First-principles data

SiO$_{2}$(101) (α-cristobalite, 4.9 single silanols/nm²), reaction Ga-O-H* + InMe3 → Ga-O-InMe2* + CH4 (next cycle's ligand exchange; following O-H* + GaMe3 → O-GaMe2* + CH4 and then O-GaMe2* + H2O → O-GaMe(OH)* + CH4 and then O-GaMe(OH)* + H2O → O-Ga(OH)2* + CH4; the grafted Ga is bonded to one O and one OH of the surface), 1.63 nm² surface cell / r2SCAN+rVV10 (remark: the reference surface relaxed to a lower form; the starting fragment isn't quite the equation's) / saddle-point distance R(H···C) of the bond formed in the reaction: 1.48 Å / saddle-point distance R(In···O) of the bond formed in the reaction: 2.30 Å / TS bond length of the scissile O-H bond: 1.18 Å / TS bond length of the scissile In-C bond: 2.37 Å / TS imaginary frequency (lower bound): 896 cm-1
ferroelectric orthorhombic hafnium dioxide, Sr$_\text{Hf}$, spin state with total moment 1 μB for defect charge +1 and 0 μB for defect charge 0 / DD-r2SCAN (remark: the same atoms are lower as another defect) / mass-weighted lattice relaxation ΔQ between the +1 and 0 charge states: 3.32 amu^½ Å / peak atomic displacement for the +1/0 charge-state pair: 0.22 Å